DFT results

Within PBEsol + Landauer transport, the Σ33 (441)[1-10] symmetric tilt grain boundary in fcc Rh (remark: the same calculation in r2SCAN missed its lab check; a lower structure may exist; may depend on the cell's size) is found to have a Sharvin-corrected specific resistance of 0.407 fΩ m², a mean reflection coefficient for electrons of 48.2 % and a ballistic Landauer conductance per unit area of 1.186 ×10¹⁵ S/m².
the Σ13 (111) twist grain boundary in fcc Al was studied in r2SCAN + Landauer transport (remark: this method missed its lab check), where its Sharvin-corrected specific resistance equals 0.297 fΩ m², its mean reflection coefficient for electrons equals 29.3 % and its ballistic Landauer conductance per unit area equals 0.9877 ×10¹⁵ S/m².
Within PBEsol + Landauer transport, the bcc W(110) / C11b WSi2(110) junction (bottom-to-top order, 10:4 surface-cell match, maximum strain 0.5%, 5° twist between close-packed rows of successive crystals) (remark: the same calculation in r2SCAN missed its lab check on sharp joins of pure metals; an idealized interface; sensitive to the cell, as the crystal has few channels) is found to have a Sharvin-corrected specific resistance of 9.86 fΩ m², an average electron reflection coefficient, incident from the bottom W of 92.0 %, a mean electron reflection probability for incidence from the upper WSi₂ of 48.3 % and a ballistic Landauer conductance per unit area of 0.07113 ×10¹⁵ S/m².
the Σ7 (21-30) twin boundary in WC-type TaN was studied in LAK + Landauer transport (remark: the same calculation in r2SCAN missed its lab check on pure metals' clean boundaries; may include another fault beside the boundary; a lower structure may exist; sensitive to the cell, as the crystal has few channels), where its Sharvin-corrected specific resistance equals 872 fΩ m², its mean reflection coefficient for electrons equals 96.2 % and its ballistic Landauer conductance per unit area equals 0.001103 ×10¹⁵ S/m².